Interstitial carbon in tetragonal Ta4N5 (space group I4/m) (lowest-energy site, C coordinated by 1 N, host N pushed off lattice sites) was studied in r²SCAN, where its Bader charge of C equals -0.88 e and its Bader volume of C equals 9.7 Å³. The band of the bend of CH bonded to two C and Ir (mixed with the C-C stretch of CH bonded to two C and Ir; the 4th highest in wavenumber of 5 such; 4 modes per cell) at the reacting site after the step RuCp2 → Ru(C5H5)* + C5H5* on clean Ir(111) surface (slab model with a cell area of 1.0 nm²) was studied in rev-vdW-DF2 (remark: not checked against measurements; the product may have lower forms), where its infrared intensity (per cell, field normal to the surface) equals 0.1 km/mol. The band of the bend of OH bonded to two Zr (the higher in wavenumber of 2 such; one mode per cell) at the reacting site before the step O-HfCl3* + H2O → O-HfCl2(OH)* + HCl (earlier: HfCl4 binds at O-H and loses Cl as HCl) on hydroxylated monoclinic ZrO2(-111), with 4.5 bridging OH per nm² (1.3 nm² cell) was studied in rev-vdW-DF2 (remark: not checked against measurements), where its infrared intensity (per cell, field normal to the surface) equals 0.2 km/mol. Within LC-ωPBE-D3(BJ)/SMD//B3LYP-D4, the breaking of the silicon–oxygen bond of Si(OSiH3)(OH)2-OH, a cluster mimicking SiO2, by the F⁻ anion with the NH4⁺ cation in water (1 M pre-complexed etchant, +3 explicit H2O, associative route) (remark: this method missed its lab check) is found to have a Gibbs energy of the reactant complex relative to the separated reactants (25 °C) of 12.6 kJ/mol, a Gibbs energy of the first transition state relative to the separated reactants (Si-F forms, 25 °C) of 45.8 kJ/mol, a Gibbs energy of the first intermediate relative to the separated reactants (adduct, 25 °C) of 25.3 kJ/mol, a Gibbs energy of the second transition state relative to the separated reactants (2 H transfers, 25 °C) of 51.9 kJ/mol, a Gibbs energy of the second intermediate relative to the separated reactants (adduct, 25 °C) of 53.8 kJ/mol and a Gibbs energy of the third transition state relative to the separated reactants (Si-O breaks and H transfer, 25 °C) of 62.0 kJ/mol. Within rev-vdW-DF2//r2SCAN+rVV10, the ligand transfer F* + HCOOH → HCOO* + HF, which hands HCOO to a top Zr atom (originally bonded to 6 F) on β-ZrF4(100) (1.54 nm² cell) (remark: not checked against measurements; the product has a lower form) is found to have a reaction energy (from the separated reactants to the separated products) of 0.55 eV and a desorption energy of the gaseous product of 0.68 eV. Within B3LYP-D4/C-PCM with no outer waters, [FeBr2(H2O)4]⁺ dissolved in water (octahedral, spin multiplicity 6) is found to have a O-H bond length of the most positive H of 0.973 Å, a zero-point energy of 263.4 kJ/mol and a coordination number of Fe of 6. atomic I adsorbed on Al-terminated NiAl(100) was studied in rev-vdW-DF2, where its shortest bond from adsorbate I to surface Al equals 2.79 Å. Within r2SCAN+rVV10, a top Y atom (originally bonded to 5 O) carrying 3 OCH3 (the surface has 3 H on its O atoms) on (111)-oriented bixbyite Y2O3 with a clean surface (in-plane supercell area: 1.94 nm2) is found to have a Bader charge of the Y atom of 2.22 e, a total Bader charge of the ligands of -2.46 e, an outward displacement of the Y atom of -0.06 Å, a length of the Y atom's shortest bond to the surface of 2.13 Å and a number of the Y atom's remaining bonds to the surface of 3. Within HSE06 on r2SCAN geometries, an O atom (bonded to 1 In and 3 Zn at 1.95 to 2.12 Å) (the higher in coupling of 2 such) in amorphous In-Zn-O with In:Zn = 1:3 (defect-free, melt-quenched sample 6) (remark: such values missed their lab check; a learned potential made the glass) is found to have a quadrupole coupling C_Q of ¹⁷O of 3.16 MHz. Within HSE06, As on B's site next to Si on B's site in cubic BAs (space group F-43m) (in its lowest form at each charge) (remark: the pair may not be bound; not checked against measurements) is found to have a change in formation energy at a hydrostatic volume change of -1.5% (charge +1, Fermi level at the valence band top) of 436 meV, a change in formation energy at a hydrostatic volume change of +1.5% (charge +1, Fermi level at the valence band top) of -425 meV and a change in formation energy at -1% strain under uniaxial stress along [110] in the most favourable orientation (charge +1, Fermi level at the valence band top) of 249 meV. Within LAK on r2SCAN geometries, a Ga atom (bonded to 4 O; 2.28 Å from the defect) at an O vacancy (charge +2; the missing O was bonded to 1 In, 2 Ga and 1 Zn; nearest metals Zn at 2.2 Å, Ga at 2.3 Å, Ga at 2.3 Å, In at 2.5 Å and Ga at 3.3 Å) in a-InGaZnO (In:Ga:Zn = 2:3:1) (remark: such values missed their lab check; a learned potential made the glass; includes a lasting rearrangement of the glass) is found to have a quadrupole coupling C_Q of ⁷¹Ga of -16.7 MHz. An O atom (bonded to 2 Si at 1.65 to 1.66 Å with an angle of 144°; 3.3 Å from the defect's centre; 2.8 Å into the amorphous SiO2 from the SiO2/HfO2 interface nearest the channel's lower face) at a Si dangling bond (backed by two Ge and one Si) with added S (charge -1; 0.2 Å into the Si0.75Ge0.25 from the Si0.75Ge0.25/SiO2 interface at the channel's lower face) in a stack of HfO2/SiO2 on strained Si0.75Ge0.25(001) with the in-plane lattice constant of Si was studied in PBEsol ΔSCF on HSE06 geometries (remark: atoms' shifts narrowly missed their lab check; one small model of the interface; the alloy is an ordered stand-in), where its core-level O 1s binding-energy shift (relative to the same atom without the defect) equals -0.51 eV, its initial-state part of the O 1s shift (relative to the same atom without the defect) equals -0.36 eV and its final-state (screening) part of the O 1s shift (relative to the same atom without the defect) equals -0.15 eV. An ordered alloy formed by replacing 1 out of every 16 Ru atoms with Ir in Ru (space group P6_3/mmc) (Ru15Ir (P-6m2), uncharged cell, stretched in the [0001] direction with all other strains free to relax) was studied in PBEsol, where its true tensile stress (at 10.6% tensile strain) equals 46.2 GPa, its true tensile stress (at 10.9% tensile strain) equals 45.7 GPa, its true tensile stress (at 11.2% tensile strain) equals 46.5 GPa, its true tensile stress (at 11.5% tensile strain) equals 46.6 GPa, its true tensile stress (at 11.8% tensile strain) equals 46.6 GPa and its true tensile stress (at 12.5% tensile strain) equals 46.3 GPa. Within PBEsol, one W adatom on the Ti(0001) surface biaxially compressed by 1.5% (remark: the program warned about an electronic state; functionals disagree on its spin) is found to have a distance to the nearest Ti atom (at its lowest site) of 2.40 Å, a height above the clean surface's outermost atom (at its lowest site) of 1.55 Å and a magnitude of its Hirshfeld spin moment (at its lowest site) of 0.02 μB. Within transition-state theory on HSE06-D3(BJ)//r2SCAN+rVV10, the reaction O-SiH2(OH)* + H2O → O-SiH(OH)2* + H2 (co-reactant's ligand exchange; following O-H* + SiH2(NEt2)2 → O-SiH2(NEt2)* + HNEt2 and then O-SiH2(NEt2)* + H2O → O-SiH2(OH)* + HNEt2; the grafted Si is bonded to one O of the surface) on α-cristobalite SiO2(101) with a single-silanol density of 4.9 nm⁻² (computational cell spanning 1.63 nm^2) (remark: r2SCAN+rVV10 missed its lab check on barriers; a higher saddle may lie on the way) is found to have a log10 of the rate of crossing the barrier in s⁻¹ (from the gas at 1 Torr, per free site, 100 °C) of -9.3, a log10 of the rate of crossing the barrier in s⁻¹ (from the gas at 1 Torr, per free site, 200 °C) of -7.3, a log10 of the rate of crossing the barrier in s⁻¹ (from the gas at 1 Torr, per free site, 300 °C) of -6.0, a log10 of the rate of crossing the barrier in s⁻¹ (from the gas at 1 Torr, per free site, 400 °C) of -5.1, a log10 of the rate constant of crossing the barrier in s⁻¹ (from the adsorbed state, 100 °C) of -7.8 and a log10 of the rate constant of crossing the barrier in s⁻¹ (from the adsorbed state, 200 °C) of -3.8. AlN(0001) with three F for every four top Al atoms and adsorbed BCl3 (molecularly adsorbed at 1.00 per nm²) was studied in HSE06-D3//r2SCAN+rVV10 (remark: not checked against measurements; the slab has an unscreened polarization field; a bond of the surface opens), where its adsorption energy (negative if bound) equals -2.27 eV.